DFT results

an independent-particle absorption spectrum (r²SCAN, shifted to G0W0's gap) predicts that GaTiO$_{3}$I (space group R$\bar{3}$) has a computed absorption onset offset E$_{onset}$ − E$_{g}$ of 0.17 eV.
evGW0 from r²SCAN predicts that Mg$_{2}$VN$_{3}$ (space group Cmc2$_{1}$) has an evGW0 direct band gap of 4.05 eV.
the Wannier-Mott model (on r²SCAN's masses and permittivity) predicts that Ca2C3 (space group C2/m) has an effective Bohr radius of the Mott-Wannier exciton of 10.0 angstrom and a Wannier-Mott exciton binding energy of 0.110 eV.
r²SCAN+rVV10 predicts that Si$_{4}$O$_{7}$S (space group P1) has a magnetic moment per atom of 0.0 μB/atom.